Computed values

* As2Ga4PSb [Cm]: MACE-MPA-0 (machine-learned potential) energy of formation -0.3 eV per atom
* Bi8PdPt3 [R-3]: PET-OMat-S (machine-learned potential) energy of formation -0.2 eV per atom
* Sr2CaMgC4O12 [Pm]: r2SCAN energy of formation -2.4 eV per atom
* MoW3Ge4Si4 [I4mm]: PBE (remark: doubtful: it includes the strain energy of another functional's geometry) energy of formation -0.1 eV per atom
* 4H-CdI2, two-dimensional crystal, 1-layer slab: SevenNet-0+D3(BJ) (machine-learned potential) energy of formation -0.8 eV per atom
* NbP2Ta [Imm2]: AM05 (remark: doubtful: it includes the strain energy of another functional's geometry) energy of formation -1.1 eV per atom
* CoNiSi3V [R3m]: PBEsol energy of formation -0.5 eV per atom
* orthorhombic LaO4Ta: SevenNet-0 (machine-learned potential) energy of formation -3.3 eV per atom